Calculated properties

harmonic transition-state theory on RPBE//rev-vdW-DF2 predicts that the reaction (CH3)2NNH2* → N(CH3)2* + NH2* on Ru(0001) precovered with 1.3 cod per nm² (1.59 nm² cell, cod: 1,5-cyclooctadiene) (remark: any barrier to entering the layer is left out; may be too fast, as any rise to the separated fragments isn't counted) has a log10 of the reaction probability per collision from the gas (300 °C, if the layer doesn't block it) of -6.7.